{"formula": "SbTe₃Y₄(010)", "sg": "Cmmm, no. 65", "xc": "DFT-r2SCAN", "E_surf [J m-2]": 0.44}
{"formula": "MgSi(101)", "sg": "P2₁/m, no. 11", "xc": "DFT-r2SCAN", "E_surf [J m-2]": 0.77}